Simulation summary

hydroxylated (101) surface of α-cristobalite SiO2, 4.9 OH nm⁻², all single silanols, reaction O-GaMe2* → O-Ga(CH2)* + CH4 (hydrogen transfer between ligands; following O-H* + GaMe3 → O-GaMe2* + CH4; the grafted Ga is bonded to one O and one OH of the surface), 1.63 nm² supercell by ωB97M-V//r2SCAN+rVV10 with a CCSD(T) cluster correction (remark: not checked against measurements; other bonds change too) => net reaction energy to the desorbed, separated products -0.31 eV, ΔEr to the adsorbed product state, prior to desorption -0.46 eV, E_des (product) 0.15 eV
gaseous ZnCl2(CO), name: carbonyldichlorozinc by ωB97M-V without VV10//ωB97X-D3(BJ) => permanent electric dipole moment 2.43 D
clean TiN(100), tricarbonyl(trimethylenemethane)ruthenium adsorbed on a full inhibitor layer of trimethoxy(propyl)silane (bound by Si(nPr)(OMe)3 → SiC5H13O2* + CH3O*; 1.7 per nm²), surface cell area 1.78 nm² by transition-state theory on optB88-vdW//r2SCAN+rVV10 (remark: not checked against measurements; its electronic state is in doubt; with estimated vibrations) => decadic logarithm of the molecular desorption rate constant in s⁻¹ at 150 °C 11.3, decadic logarithm of the molecular desorption rate constant in s⁻¹ at 250 °C 12.5
HfO2 in non-crystalline form, one Ne atom by rev-vdW-DF2 on r2SCAN+rVV10 geometries (remark: not checked against measurements; a learned potential made the glass; in some cells the gas only turns or shifts at the saddle, or a lower path may be missing) => gas permeation barrier, taken as the maximum insertion energy along the easiest path through the glass with respect to the free gas (median of 5 supercells) 3.09 eV
gaseous WO(NMe2)2, name: bis(dimethylamido)oxotungsten by ωB97M-V//ωB97X-D3(BJ) => W 5d AO contribution to the excess-electron MO (optimized anion) 59 %, W 6s AO contribution to the excess-electron MO (optimized anion) 35 %, root-mean-square (RMS) radius of the orbital occupied by the extra electron in the geometry-optimized anion 1.8 angstrom
beta-Si3N4, Se replacing N (SeN), at the N site with 3 Si neighbors (average distance 1.74 Å), spin moment 0 μB in the +1 charge state and 1 μB in the 0 charge state, with the 0 charge state in a metastable structure by r2SCAN + one-dimensional multiphonon theory with HSE06 coupling (remark: one charge is never the lowest (negative U); other routes probably dominate; such values missed their lab check badly, and real capture can be far faster) => direct NMP hole capture cross section, 300 K, charge state 0 1.3e-24 cm²
A15 Mo3Al (#223) by rev-vdW-DF2 => shortest Al-Mo interatomic distance 2.766 angstrom, d_min(Mo-Mo) 2.474 angstrom
OSG network (SiCOH) of composition Si32C16O48H32 whose bridging units are 25% CH2, one He atom, one cell's bottleneck, ring composition 8 Si, 2 C, 6 O, center 1.22 Å from the nearest unperturbed host atom, shortest guest–host distance 2.13 Å (He–H) by r2SCAN on r2SCAN+rVV10 geometries (remark: not checked against measurements; the glass is a bond-switching model) => activation energy for permeation, from the gas phase to the top of the easiest path through the glass 0.24 eV, diffusion barrier (highest point on the lowest-barrier path through the glass, relative to the lowest-energy site) 0.24 eV
bare Cu(111) vs. methylated a-SiO2 as a SiOCH model (2.8 nm⁻² Si-CH3, 1.4 nm⁻² OH), initial uptake of SiH2I2 after the inhibitor aniline (100 Pa; a full layer wherever it stays), p_precursor = 10 Pa by transition-state theory on rev-vdW-DF2//r2SCAN+rVV10 (no better than guessing on published processes) (remark: this method missed its lab check on sticking probabilities; first steps on ideal surfaces, not a film's selectivity; one patch of a glass that a learned potential made; the slab may have a lower form; this approach missed its lab check on selectivity; uptake on SiOCH is rough) => decadic logarithm of the uptake rate ratio r(Cu(111))/r(SiOCH) at 250 °C 10.0, decadic logarithm of the uptake rate ratio r(Cu(111))/r(SiOCH) at 400 °C 9.0, decadic logarithm of the uptake rate ratio r(Cu(111))/r(SiOCH) at 550 °C 8.4
HfSiO4 in non-crystalline form, reaction Si-O + H2O → Si-OH + H-O of one molecule with one Si-O bond, at the bond site of the lowest-energy saddle point identified by r2SCAN on r2SCAN+rVV10 geometries (remark: barely checked against measurements; a learned potential made the glass; probably about 0.2 eV too low, to judge by coupled cluster on molecules; the search is unsure in glasses with a metal; the attacked bond doesn't fully break; includes the molecule's move from another atom, where it may react more easily) => reaction barrier measured from the molecule's most stable state beside the bond 1.36 eV
CaRh2P2 (I4/mmm), r2SCAN structure by r2SCAN with spin–orbit coupling => product of bulk resistivity and electron mean free path for current along a, with constant mean free path 30.5 ×10⁻¹⁶ Ω m², resistivity–mean free path product for transport along c, constant-λ approximation 12.7 ×10⁻¹⁶ Ω m², resistivity-mean free path product ρλ in the constant-λ approximation (from the orientationally averaged conductivity) 20.8 ×10⁻¹⁶ Ω m²
α-Al2O3, native O interstitial (O_i), charge +1, spin 1/2, about C1 symmetry, nucleus: O with 4 Al at 1.85 to 2.06 Å, 2.2 Å from the atom with the most spin by HSE06 hybrid DFT => integrated p spin density inside the atomic PAW sphere 0.121 electrons